DFT results

Within r2SCAN + spin-orbit coupling, olivine ferric orthophosphate (Pnma) is found to have an orbital moment of Fe for a-axis magnetisation of 0.015 μB and a Fe orbital moment for magnetization along the c axis of 0.016 μB.
Fe1 Hf2 Pd1 (P4/mmm) was studied in r2SCAN + spin-orbit coupling, where its Hf orbital moment for magnetization along the c axis equals -0.030 μB and its orbital moment of Hf for a-axis magnetisation equals -0.024 μB.
Within r2SCAN + spin-orbit coupling, As1 Fe1 Ti1 (P6̄2m) is found to have a Ti orbital moment for magnetization along the c axis of 0.000 μB, a Fe orbital moment for magnetization along the c axis of 0.048 μB, an orbital moment of Ti for a-axis magnetisation of 0.002 μB and an orbital moment of Fe for a-axis magnetisation of 0.050 μB.
Within r2SCAN + spin-orbit coupling, Lu₂MnSe₄ spinel is found to have an orbital magnetic moment of manganese with spins along [110] of 0.010 μB and an orbital magnetic moment of manganese with spins along [1 1̄ 0] of 0.010 μB.
Fe1 Na1 S2 (C2/m) was studied in r2SCAN + spin-orbit coupling, where its iron orbital moment m_orb for the [0.28 0 1] spin direction equals 0.032 μB and its orbital magnetic moment of iron with spins along [3 0 1̄] equals 0.032 μB.
Within r2SCAN + spin-orbit coupling, As2 Ni7 V1 (I4/mmm) is found to have an orbital moment of V for a-axis magnetisation of 0.003 μB.
Co3 Mn1 Ti2 (Cmmm) was studied in r2SCAN + spin-orbit coupling, where its Ti orbital moment for magnetization along the c axis equals -0.014 μB, its Mn orbital moment for magnetization along the c axis equals 0.014 μB, its orbital moment of Ti for a-axis magnetisation equals -0.013 μB and its orbital moment of Mn for a-axis magnetisation equals 0.013 μB.
Within r2SCAN + spin-orbit coupling, B1 Co5 Si2 (I4/mcm) is found to have a B orbital moment for magnetization along the c axis of -0.003 μB and an orbital moment of B for a-axis magnetisation of -0.001 μB.
Co10 Cr1 Ge5 Ti4 (R3̄m) was studied in r2SCAN + spin-orbit coupling, where its Cr orbital moment for magnetization along the c axis equals -0.009 μB and its orbital moment of Cr for a-axis magnetisation equals -0.006 μB.
Within r2SCAN + spin-orbit coupling, Cs1 P2 S7 V1 (C2) is found to have a vanadium orbital moment m_orb for the [0.69 0 1] spin direction of -0.031 μB.
Al2 C2 Cr3 V1 (P3m1) was studied in r2SCAN + spin-orbit coupling, where its vanadium orbital moment m_orb for the [0.50 1 −0.66] spin direction equals 0.001 μB and its vanadium orbital moment m_orb for the [0.50 1 0.06] spin direction equals -0.006 μB.
F6 K1 Mn1 Rb2 (I4/m) was studied in r2SCAN + spin-orbit coupling, where its orbital moment of Mn for a-axis magnetisation equals -0.004 μB.
Co1 Ge1 Pt1 (P2₁/m) was studied in r2SCAN + spin-orbit coupling, where its cobalt orbital moment m_orb for the [1 0 0.53] spin direction equals 0.061 μB, its platinum orbital moment m_orb for the [1 0 0.53] spin direction equals 0.009 μB, its germanium orbital moment m_orb for the [1 0 0.53] spin direction equals 0.000 μB, its cobalt orbital moment m_orb for the [1 0 −0.85] spin direction equals 0.054 μB, its platinum orbital moment m_orb for the [1 0 −0.85] spin direction equals 0.013 μB and its germanium orbital moment m_orb for the [1 0 −0.85] spin direction equals 0.002 μB.
Within r2SCAN + spin-orbit coupling, Cu3 Mn2 Pt3 (Pmmm) is found to have an orbital moment μL of Mn for b-axis magnetisation of 0.029 μB and a Mn orbital moment for magnetization along the c axis of 0.025 μB.
Within r2SCAN + spin-orbit coupling, Cr1 Ir1 Ni1 V1 (Pmmm) is found to have an orbital moment μL of Ir for b-axis magnetisation of 0.012 μB.
Cu3 Mn3 Te8 (R3̄m) was studied in r2SCAN + spin-orbit coupling, where its Mn orbital moment for magnetization along the c axis equals 0.049 μB.
Within r2SCAN + spin-orbit coupling, Co1 Fe2 P1 (I4̄) is found to have a P orbital moment for magnetization along the c axis of -0.002 μB and an orbital moment of P for a-axis magnetisation of -0.002 μB.
Within r2SCAN + spin-orbit coupling, Br6 K1 Mn1 Tl2 (P1̄) is found to have a manganese orbital moment m_orb for the [0.47 −0.11 1] spin direction of 0.037 μB and a manganese orbital moment m_orb for the [1 0.33 0.17] spin direction of 0.027 μB.
Co2 Hf1 Pd1 (P4/mmm) was studied in r2SCAN + spin-orbit coupling, where its orbital moment of Hf for a-axis magnetisation equals -0.023 μB.
Within r2SCAN + spin-orbit coupling, Co7Ni2Ir (C2/m) is found to have an orbital magnetic moment of nickel with spins along [304] of 0.046 μB, an orbital magnetic moment of iridium with spins along [304] of 0.085 μB, a nickel orbital moment m_orb for the [−0.28 0 1] spin direction of 0.044 μB and an iridium orbital moment m_orb for the [−0.28 0 1] spin direction of 0.087 μB.
Within r2SCAN + spin-orbit coupling, Co8Rh2Pt (C2/m) is found to have a rhodium orbital moment m_orb for the [0.62 0 1] spin direction of 0.055 μB, a platinum orbital moment m_orb for the [0.62 0 1] spin direction of 0.106 μB, an orbital moment μL of Rh for b-axis magnetisation of 0.059 μB and an orbital moment μL of Pt for b-axis magnetisation of 0.108 μB.
Within r2SCAN + spin-orbit coupling, Ni4 Rh4 Zn1 (I4/mmm) is found to have a Rh orbital moment for magnetization along the c axis of 0.067 μB and an orbital moment of Rh for a-axis magnetisation of 0.068 μB.
Mn2FeRu (F-43m) was studied in r2SCAN + spin-orbit coupling, where its orbital magnetic moment of iron with spins along [1 1̄ 1̄] equals 0.065 μB, its orbital magnetic moment of ruthenium with spins along [1 1̄ 1̄] equals 0.021 μB, its orbital magnetic moment of iron with spins along [110] equals 0.063 μB and its orbital magnetic moment of ruthenium with spins along [110] equals 0.005 μB.
Fe3 Rh2 (R3̄m) was studied in r2SCAN + spin-orbit coupling, where its Rh orbital moment for magnetization along the c axis equals 0.072 μB and its orbital moment of Rh for a-axis magnetisation equals 0.071 μB.
Fe2 Rh1 Si1 (P4mm) was studied in r2SCAN + spin-orbit coupling, where its Rh orbital moment for magnetization along the c axis equals 0.011 μB and its orbital moment of Rh for a-axis magnetisation equals 0.013 μB.
Y2CoAgC (P4/mmm) was studied in r2SCAN + spin-orbit coupling, where its orbital moment of Co for a-axis magnetisation equals 0.045 μB.
Fe1 Pt2 Rh1 (I4/mmm) was studied in r2SCAN + spin-orbit coupling, where its Fe orbital moment for magnetization along the c axis equals 0.066 μB, its Rh orbital moment for magnetization along the c axis equals 0.071 μB, its Pt orbital moment for magnetization along the c axis equals 0.078 μB, its orbital moment of Fe for a-axis magnetisation equals 0.088 μB, its orbital moment of Rh for a-axis magnetisation equals 0.039 μB and its orbital moment of Pt for a-axis magnetisation equals 0.092 μB.
Within r2SCAN + spin-orbit coupling, Co6 La1 Y2 (P6/mmm) is found to have a Co orbital moment for magnetization along the c axis of 0.057 μB.
Within r2SCAN + spin-orbit coupling, Fe2NbGe (Fm-3m) is found to have a Fe orbital moment for magnetization along the c axis of 0.040 μB and an orbital moment of Fe for a-axis magnetisation of 0.038 μB.
Within r2SCAN + spin-orbit coupling, B1 Fe2 Ga2 Y1 (P4/mmm) is found to have a Fe orbital moment for magnetization along the c axis of 0.037 μB and an orbital magnetic moment of iron with spins along [110] of 0.050 μB.
Bi2 V1 Y6 (P6̄2m) was studied in r2SCAN + spin-orbit coupling, where its Bi orbital moment for magnetization along the c axis equals 0.007 μB and its orbital moment of Bi for a-axis magnetisation equals 0.009 μB.
Mg1 Mn1 S4 Zr1 (Imma) was studied in r2SCAN + spin-orbit coupling, where its Mn orbital moment for magnetization along the c axis equals 0.004 μB and its orbital moment μL of Mn for b-axis magnetisation equals 0.004 μB.